When a neutral Hf vacancy (site 2 of 2) in Hf3ZrN4 (P-6m2) (32-atom cell, from the pure elements) is calculated with DFT-r2SCAN, the E_f is 3.85 eV. We ran DFT-HSE06 on the (110) surface of Pt3Zn2 (P4/mmm) (4.0 Å film) and found that its DOS within ~0.2 eV of EF is 0.357 states/eV per atom.